With BEEF-vdW, we obtain for AuBa5Zn4 [P4/mmm] an electronic density of states near the Fermi level (within about 0.2 eV) of 0.918 states/eV per atom.